InGa5Te6, sheet, +2.4% biaxial strain in its plane by PBE0@PBE => VBM depth below vacuum 5.89 eV
Sb₂STe₂, sheet, -1.2% in-plane biaxial strain by PBE0@PBE => VBM depth below vacuum 5.82 eV
PbO, sheet, +1% in-plane biaxial strain by DFT (PBE) => VBM depth below vacuum 4.53 eV
Ge₂SbScSe₅, sheet, +2% in-plane biaxial strain by WC (remark: doubtful) => VBM depth below vacuum 5.28 eV
GeSSe, sheet, +4% in-plane biaxial strain by DFT (PBE) (remark: doubtful) => VBM depth below vacuum 6.51 eV
Sc₂Se₂Te, sheet by DFT-LDA => VBM depth below vacuum 5.73 eV
Tl2O, sheet, +3% biaxial strain in its plane by r2SCAN meta-GGA => VBM depth below vacuum 4.94 eV
WSe₂, sheet, at the lattice parameters of WS₂ by DFT (PBE) => VBM depth below vacuum 4.96 eV
PbSe, sheet by r2SCAN meta-GGA (remark: doubtful) => VBM depth below vacuum 6.72 eV
ordered GeSe₀.₅Te₀.₅, sheet, uniaxial strain of +2% in the sheet plane, transverse to the shortest primitive vector, no Poisson relaxation by DFT-LDA => VBM depth below vacuum 4.56 eV
WTe₂, sheet, +3% in-plane biaxial strain by revPBE => VBM depth below vacuum 4.69 eV
Sn2S3Se, sheet by DFT (PBEsol) (remark: doubtful) => VBM depth below vacuum 6.23 eV